Simulation summary

## monoclinic TaMg2N3 (Cc)
DFT-r2SCAN results
net magnetic moment: 0.0 μB/atom

## ilmenite-type MnSnO3 (R-3)
r²SCAN+U results
net magnetic moment: 0.0 μB/atom

## La2NTeF (Cmme)
r²SCANh results
net magnetic moment: 0.0 μB/atom

## orthorhombic Ti3La2O9 (Cmmm)
DFT-r2SCAN results
net magnetic moment: 0.0 μB/atom

## hexagonal InV3 (P6_3/mmc)
DFT-PBE results
net magnetic moment: 0.0 μB/atom

## monoclinic Ir5Co2Lu3B2 (Cm)
DFT-r2SCAN results
net magnetic moment: 0.3 μB/atom

## body-centered cubic radium
DFT-r2SCAN results
net magnetic moment: 0.0 μB/atom

## cubic Sn4Ir4Sr3 (I-43m)
DFT-PBE results
net magnetic moment: 0.0 μB/atom

## orthorhombic SnScNa (Pnma)
DFT-PBE results
net magnetic moment: 0.0 μB/atom

## α-sodium azide
DFT-r2SCAN results
net magnetic moment: 0.0 μB/atom

## hexagonal GaZn2Ba2Ge (P-6m2)
DFT-r2SCAN results
net magnetic moment: 0.0 μB/atom

## TlPb2ScS4 (Cmmm)
r²SCAN+rVV10 results
net magnetic moment: 0.0 μB/atom

## NaLiCrO4 (I-4)
DFT-PBE results
net magnetic moment: 0.0 μB/atom

## CaHfS2 (P63/mmc)
DFT-r2SCAN results
net magnetic moment: 0.0 μB/atom

## monoclinic Lu3K2CsO6 (C2/m)
DFT-HSE06 results
net magnetic moment: 0.0 μB/atom

## LiMnAlF6 (R3)
DFT-PBE results
net magnetic moment: 0.0 μB/atom

## tetragonal MnCs3Br5 (I4/mcm)
r²SCAN+U+rVV10 results
remark: the magnetic order is undecided
net magnetic moment: 0.6 μB/atom

## rhombohedral NbHfN2 (R-3m)
DFT-r2SCAN results
net magnetic moment: 0.0 μB/atom

## orthorhombic IrBiS3 (Pnma)
r²SCAN+D4 results
net magnetic moment: 0.0 μB/atom

## rhombohedral IrRu4Mg2Si3 (R3m)
DFT-r2SCAN results
net magnetic moment: 0.0 μB/atom

## monoclinic Sc4N2S3 (C2/m)
DFT-r2SCAN results
net magnetic moment: 0.0 μB/atom

## hexagonal NaAlO4C (P-6)
DFT-HSE06 results
net magnetic moment: 0.0 μB/atom

## orthorhombic GaAuTe2 (Ibam)
r²SCAN+rVV10 results
net magnetic moment: 0.0 μB/atom

## jacutingaite-type Pd2HgSe3
r²SCAN+rVV10 results
net magnetic moment: 0.0 μB/atom

## monoclinic Li14Si3O13 (C2)
DFT-r2SCAN results
net magnetic moment: 0.0 μB/atom

## tetragonal Fe2SrS4 (I422)
DFT-r2SCAN results
net magnetic moment: 0.0 μB/atom

## rhombohedral InBi2TlTe4 (R-3m)
r²SCAN+rVV10 results
net magnetic moment: 0.0 μB/atom

## orthorhombic WIn2O6 (P2_12_12)
DFT-r2SCAN results
net magnetic moment: 0.0 μB/atom

## orthorhombic Pd4Ca3As4 (Pmmm)
DFT-r2SCAN results
net magnetic moment: 0.0 μB/atom

## cubic ordered Cs0.25K0.75F (I4_132)
DFT-HSE06 results
net magnetic moment: 0.0 μB/atom

## monoclinic RuKSe2 (C2/c)
DFT-r2SCAN results
net magnetic moment: 0.0 μB/atom

## tetragonal iron aluminate (FeAl2O4) (I4_1/amd)
r²SCAN+U results
net magnetic moment: 0.0 μB/atom